Task: estimate the r2SCAN result for wurtzite Al0.75Sc0.25N with Ga on 8.33% of the cation sites ((0001) film at +3% biaxial strain, one quasi-random Al32Sc12Ga4N48 cell) (remark: the same calculation in r2SCAN+rVV10 missed its lab check).
Answer: optical permittivity perpendicular to c 4.95 and optical permittivity along c 5.18

Q: What does r2SCAN+rVV10 give for w-Al0.75Sc0.25N with 6.25% O on the anion sublattice and 2.08% compensating vacancies on the cation sublattice (fully relaxed Al35Sc12N45O3 supercell, one special quasi-random structure) (remark: this method missed its lab check)?
A: The optical permittivity perpendicular to c is 4.66 and the optical permittivity along c is 4.82.

Task: estimate the LDA result for wurtzite-type GaN with lanthanum substituted on 16.7% of the cation sites ((0001) film, +1% epitaxial strain, one Ga40La8N48 SQS supercell) (remark: the same calculation in r2SCAN+rVV10 missed its lab check).
Answer: optical permittivity perpendicular to c 6.73 and optical permittivity along c 6.74

Q: What does LDA give for wurtzite-type AlN with boron substituted on 4.17% of the cation sites ((0001) film, -3% epitaxial strain, one Al46B2N48 SQS supercell) (remark: the same calculation in r2SCAN+rVV10 missed its lab check)?
A: The optical permittivity perpendicular to c is 4.42 and the optical permittivity along c is 4.72.

Q: What does PBEsol give for wurtzite-type GaN with indium substituted on 16.7% of the cation sites ((0001) film, -2% epitaxial strain, one Ga40In8N48 SQS supercell) (remark: the same calculation in r2SCAN+rVV10 missed its lab check)?
A: The optical permittivity perpendicular to c is 6.10 and the optical permittivity along c is 6.48.

Q: What does PBEsol give for wurtzite Al0.83Sc0.17N with La on 16.7% of the cation sites (stress-free, one quasi-random Al32Sc8La8N48 cell) (remark: the same calculation in r2SCAN+rVV10 missed its lab check)?
A: The optical permittivity perpendicular to c is 6.11 and the optical permittivity along c is 6.20.

Q: What does r2SCAN give for wurtzite AlN with 33.3% Mg and 16.7% V on the cation sublattice (fully relaxed Al24Mg16V8N48 supercell, one special quasi-random structure) (remark: the same calculation in r2SCAN+rVV10 missed its lab check)?
A: The optical permittivity perpendicular to c is 5.81 and the optical permittivity along c is 6.30.

Q: What does LDA give for cation-deficient wurtzite Al0.75Sc0.25N with 6.25% of cation sites vacant to compensate Si on 18.8% of cation sites (fully relaxed Al24Sc12Si9N48 supercell, one special quasi-random structure) (remark: the same calculation in r2SCAN+rVV10 missed its lab check)?
A: The optical permittivity perpendicular to c is 5.25 and the optical permittivity along c is 5.53.

Task: estimate the LDA result for wurtzite AlN with 12.5% Zn and 12.5% Sn on the cation sublattice (fully relaxed Al36Zn6Sn6N48 supercell, one special quasi-random structure) (remark: the same calculation in r2SCAN+rVV10 missed its lab check).
Answer: optical permittivity perpendicular to c 5.12 and optical permittivity along c 5.44

Task: estimate the PBEsol result for cation-deficient wurtzite ZnO with 6.25% of cation sites vacant to compensate In on 12.5% of cation sites (fully relaxed Zn39In6O48 supercell, one special quasi-random structure) (remark: the same calculation in r2SCAN+rVV10 missed its lab check; the gap is narrow, which makes responses unsure).
Answer: optical permittivity perpendicular to c 5.45 and optical permittivity along c 5.40

Q: What does PBEsol give for wurtzite GaN with Zn on 8.33% of the cation sites and Si on 8.33% of the cation sites ((0001) film at +2% biaxial strain, one quasi-random Ga40Zn4Si4N48 cell) (remark: the same calculation in r2SCAN+rVV10 missed its lab check)?
A: The optical permittivity perpendicular to c is 6.03 and the optical permittivity along c is 6.12.

Q: What does PBEsol give for wurtzite AlN with Zn on 12.5% of the cation sites and Ge on 12.5% of the cation sites (stress-free, one quasi-random Al36Zn6Ge6N48 cell) (remark: the same calculation in r2SCAN+rVV10 missed its lab check)?
A: The optical permittivity perpendicular to c is 4.97 and the optical permittivity along c is 5.23.